Computed values

Q: What does HSE06 hybrid DFT give for Li2Nb4O11 in #9?
A: The static dielectric constant κ is 38.

Task: estimate the DFT (PBEsol) result for Al2NbTi in #123.
Answer: theoretical density 5.05 g/cc, formation energy with respect to competing phases 4 meV/atom and Fermi-level density of states 0.62 per eV per atom

Task: estimate the r2SCAN meta-GGA result for a (11-20)-oriented CuNiSi surface in #194 (no spin).
Answer: electron work function 5.0 eV

Q: What does r2SCAN meta-GGA give for Au4Sc in #87?
A: The magnetic moment per atom is 0.0 Bohr magnetons per atom.

Task: estimate the r²SCAN, averaged at 300 K, over all directions result for Ba2PbTiO6 in Fm-3m.
Answer: mean hole effective mass mh* 2.02 m0

Task: estimate the r2SCAN meta-GGA result for calcite CCaO3 in #167.
Answer: shear modulus μ 33 GPa and tensile modulus 88 GPa
Experiment gives it a shear modulus of 31.74 GPa (calcite, 298 K, Hill average of single-crystal stiffnesses, ultrasonic pulse) and a Young's modulus of 84 GPa (calcite, polycrystal, quasi-isotropic average).

Task: estimate the r²SCANh result for YAgO2 in R-3m.
Answer: static dielectric constant κ 10

Q: What does r2SCAN meta-GGA give for Co5Si2B in I4/mcm?
A: The formation energy is -0.3 eV atom⁻¹.